Simulation summary

Within DD-r2SCANH with spin-orbit coupling, KGaSbH (space group P3m1, #156) is found to have an excess of the least direct gap over the band gap by DD-r2SCANH of 0.00 eV. Sc2(CN2)3 (space group R32) was studied in DD-r2SCANH, where its excess of the least direct gap over the band gap by DD-r2SCANH equals 0.00 eV.